scheelite lutetium niobate, O vacancy, in the growth that favours it most
functional: r2SCAN with HSE06 band edges
remark: further charges may be stable
formation energy ΔEf with the Fermi level at the center of the bandgap: -0.20 eV

double perovskite lanthanum magnesium titanate, substitutional Al on the Mg site, in the growth that favours it most
functional: r2SCAN with HSE06 band edges
remark: further charges may be stable
formation energy ΔEf with the Fermi level at the center of the bandgap: -1.40 eV

trigonal yttrium oxyfluoride, substitutional N on the O site, in the growth that favours it most
functional: r2SCAN with HSE06 band edges
formation energy ΔEf with the Fermi level at the center of the bandgap: 1.46 eV

AgMg2InTe4 in I-42m, Ag vacancy, in the growth that favours it most
functional: r2SCAN+rVV10 with HSE06 band edges
remark: further charges may be stable
formation energy ΔEf with the Fermi level at the center of the bandgap: 0.34 eV